First-principles data

When ZnSbO3F (space group Immm) is calculated with r2SCAN+rVV10, the rigidity modulus is 77 GPa and the elastic modulus (E) is 202 GPa.
When MnSn(BO3)2 (space group R-3) (face: (1 0 4)) is calculated with r2SCAN+U, the oxygen evolution overpotential η is 1.11 V, the ΔG_O* − ΔG_OH* is 2.34 eV and the OH* binding free energy ΔG_OH is 1.23 eV.